First-principles data

monoclinic Y2Sc2C2N (C2/m, No. 12) by r²SCAN → electrons per atom (filled shells, Y 4d) 1.8, band centre from the Fermi level (filled shells, Y 4d) -2.77 eV, electrons per atom (filled shells, Sc 3d) 1.7, band centre from the Fermi level (filled shells, Sc 3d) -2.45 eV, electrons per atom (filled shells, C 2p) 3.4, band centre from the Fermi level (filled shells, C 2p) -2.07 eV
tetragonal K2BaPuF8 (I-4m2, No. 119) by r²SCAN+U → site moments (Pu) 3.60 μB
tetragonal Sc4Ge2N (I4/mmm, No. 139) by r²SCAN → log moment slope with log volume 1.79, hydrostatic bulk modulus 105 GPa
monoclinic InGeTe3 (P21/m, No. 11) by HSE → calculated band gap 0.00 eV
hexagonal Hf5Ir3 (P63/mcm, No. 193) by r²SCAN → colour CIELAB (L*) 78, colour CIELAB (a*) 4, colour CIELAB (b*) 1, colour CIELAB (C*) 4
tetragonal Ca2Pd4GaGe3 (P-4m2, No. 115) by r²SCAN (remark: metallic, and in good metals electrons carry most of the heat) → bulk over shear modulus 3.94, longitudinal sound speed 4.35 km/s, transverse sound speed 1.90 km/s, mean sound speed 2.14 km/s, Debye temperature 240 K, minimum lattice thermal conductivity 0.64 W/(m K)
La2NiIr4Sn3 (P-4m2) by r²SCAN → mean Bader charge (La) 1.65 e, mean Bader charge (Ni) 0.04 e, mean Bader charge (Ir) -1.21 e, mean Bader charge (Sn) 0.50 e
BaSrPd4Ge2 (P-6m2) by r²SCAN → field gradient Vzz (Ba) -17.6 ×10²¹ V/m², field gradient's asymmetry (Ba) 0.00, quadrupole coupling size (Ba) 100 MHz, highest NQR line (Ba) 50.1 MHz, field gradient Vzz (Sr) -7.03 ×10²¹ V/m², field gradient's asymmetry (Sr) 0.00
Mg3NpN4 (I4/mmm) by r²SCAN → bulk over shear modulus 1.50, longitudinal sound speed 6.74 km/s, transverse sound speed 4.01 km/s, mean sound speed 4.44 km/s, Debye temperature 590 K, minimum lattice thermal conductivity 1.6 W/(m K)
VMn2Al5 (I4/mmm) by r²SCAN → bulk modulus 109 GPa
orthorhombic CaPd2Bi (Pmmn, No. 59) by r²SCAN → unscreened plasma energy of free electrons 4.02 eV, least unscreened plasma energy over polarisations 2.95 eV, lowest plasmon 11.34 eV, plasmonic quality −ε1/ε2 at 633 nm 0.04, sunlight absorbed by an opaque piece 48 %, daylight through a 10 nm film 31 %
orthorhombic CsTlCu2Se2 (Cmcm, No. 63) by r²SCAN+rVV10 → calculated least direct gap 1.28 eV, calculated band gap with spin-orbit coupling 1.01 eV